Calculated properties

Formula & Symmetry & Theory & Mean atomic volume at T = 300 K (r²SCAN, lattice vibrations included) [Å³/atom] \\
\hline
hexagonal TmIr3B2 & P6/mmm, No. 191 & r2SCAN, at 300 K with vibrations & 13.33 \\